crystal & symmetry & system & method & calculated bandgap [eV] \\
\hline
Ca4PSbO & I4mm & on the lattice of Ca4AsSbO & HSE06@PBE & 2.04 \\